First-principles data

r²SCAN run on AcGaIrO6 (space group P312) (remark: has imaginary modes) finished: most imaginary phonon frequency = -16 cm-1, highest phonon frequency = 736 cm-1
r²SCAN run on YBi3O6 (space group R-3, no. 148) (remark: has imaginary modes) finished: most imaginary phonon frequency = -56 cm-1, highest phonon frequency = 652 cm-1, highest longitudinal phonon frequency at gamma = 630 cm-1
r2SCAN+rVV10 run on YMgInTe3 (space group Cmcm) (remark: has imaginary modes) finished: most imaginary phonon frequency = -15 cm-1, highest phonon frequency = 293 cm-1, highest longitudinal phonon frequency at gamma = 292 cm-1
r²SCAN run on SnB2S4 (space group Cccm, no. 66) (remark: has imaginary modes) finished: most imaginary phonon frequency = -27 cm-1, highest phonon frequency = 782 cm-1
r²SCAN run on Ba8Bi4O17 (space group I4mm, no. 107) (remark: has imaginary modes) finished: most imaginary phonon frequency = -95 cm-1, highest phonon frequency = 676 cm-1
r2SCAN+U run on Sr3ZrV2O9 (space group C2, no. 5) (remark: has imaginary modes) finished: most imaginary phonon frequency = -91 cm-1, highest phonon frequency = 844 cm-1
r2SCAN+rVV10 run on Rb5NaAs2 (space group P63/mmc, no. 194) (remark: has imaginary modes) finished: most imaginary phonon frequency = -15 cm-1
r²SCAN run on CaYAl3O7 (space group P21, no. 4) (remark: has imaginary modes) finished: most imaginary phonon frequency = -42 cm-1, highest phonon frequency = 939 cm-1, highest longitudinal phonon frequency at gamma = 939 cm-1
r2SCAN+U run on Pb2MnWO6 (space group Fm-3m) (remark: has imaginary modes) finished: most imaginary phonon frequency = -169 cm-1, highest phonon frequency = 844 cm-1
r²SCAN run on Ba2Ga2O5 (space group Imma, no. 74) (remark: has imaginary modes) finished: most imaginary phonon frequency = -195 cm-1, highest phonon frequency = 874 cm-1, highest longitudinal phonon frequency at gamma = 874 cm-1
r2SCAN+rVV10 run on (NH4)2SnF6 (space group P-3m1, no. 164) (remark: has imaginary modes) finished: most imaginary phonon frequency = -128 cm-1, highest phonon frequency = 3481 cm-1, highest longitudinal phonon frequency at gamma = 3481 cm-1
r²SCAN run on Zn2InO2(PO4) (space group C2/c, no. 15) (remark: has imaginary modes) finished: most imaginary phonon frequency = -115 cm-1, highest phonon frequency = 1141 cm-1, highest longitudinal phonon frequency at gamma = 1141 cm-1
r²SCAN run on CaTiGe2O7 (space group C2, no. 5) (remark: has imaginary modes) finished: most imaginary phonon frequency = -24 cm-1, highest phonon frequency = 916 cm-1, highest longitudinal phonon frequency at gamma = 906 cm-1
r²SCAN run on K2Ce(PO4)2 (space group I41/amd, no. 141) (remark: has imaginary modes) finished: most imaginary phonon frequency = -50 cm-1, highest phonon frequency = 1142 cm-1
r2SCAN+rVV10 run on SnSbSe2 (space group P21/m, no. 11) (remark: has imaginary modes) finished: most imaginary phonon frequency = -64 cm-1, highest phonon frequency = 217 cm-1
r²SCAN run on LaInO3 (space group P63/mmc, no. 194) (remark: has imaginary modes) finished: most imaginary phonon frequency = -62 cm-1, highest phonon frequency = 635 cm-1
r2SCAN+U run on Pr3Mn2Sb3O14 (space group R-3m, no. 166) (remark: has imaginary modes) finished: most imaginary phonon frequency = -71 cm-1, highest phonon frequency = 762 cm-1
r²SCAN run on cubic CaTa2O6 (remark: has imaginary modes) finished: most imaginary phonon frequency = -87 cm-1, highest phonon frequency = 963 cm-1
r²SCAN run on Ag3SeF8 (space group C222, no. 21) (remark: has imaginary modes) finished: most imaginary phonon frequency = -166 cm-1
r²SCAN run on NaSO2 (space group P2/c, no. 13) (remark: has imaginary modes) finished: most imaginary phonon frequency = -20 cm-1, highest phonon frequency = 1132 cm-1, highest longitudinal phonon frequency at gamma = 1132 cm-1
r²SCAN run on Sr5Ta5O17 (space group Pnnm, no. 58) (remark: has imaginary modes) finished: most imaginary phonon frequency = -25 cm-1
r²SCAN run on Sr2ZnIrO6 (space group P-1, no. 2) (remark: has imaginary modes) finished: most imaginary phonon frequency = -20 cm-1, highest phonon frequency = 765 cm-1
r2SCAN+rVV10 run on RbNaThCl6 (space group P-31c, no. 163) (remark: has imaginary modes) finished: most imaginary phonon frequency = -11 cm-1, highest phonon frequency = 297 cm-1, highest longitudinal phonon frequency at gamma = 297 cm-1
r²SCAN run on WSiO5 (space group C2/c, no. 15) (remark: has imaginary modes) finished: most imaginary phonon frequency = -205 cm-1, highest phonon frequency = 1153 cm-1, highest longitudinal phonon frequency at gamma = 1150 cm-1